First-principles data

1. loss of neutral C6H6 from gas-phase Mo(C6H6)⁻ to give Mo⁻: ωB97M-V//ωB97X-D3(BJ) (remark: not checked against measurements) dissociation energy at 0 K 0.91 eV
2. Cu [Fm-3m], interstitial hydrogen, 108 atoms in the defect-free supercell: DFT (r2SCAN) net Bader charge of hydrogen -0.28 e, nearest H–Cu separation 1.83 Å, number of nearest neighbors of the H atom 6, relaxation volume ΔV_rel 2.7 Å3, isotropic part of the elastic dipole tensor 2.7 eV
3. layered hexagonal (held flat) AlN with Sc on 16.7% of the cation sites, clamped to the wurtzite phase's (0001) plane at +2% biaxial strain, one quasi-random Al40Sc8N48 cell: DFT (LDA) (remark: not checked against measurements) a 3.226 Å, cell parameter c 4.298 Å
4. gaseous TaF5(OMe2), name: (dimethyl ether)pentafluorotantalum: ωB97M-V without VV10//ωB97X-D3(BJ) (remark: not checked against measurements) electronic contribution to the mean static polarizability 10.6 Å3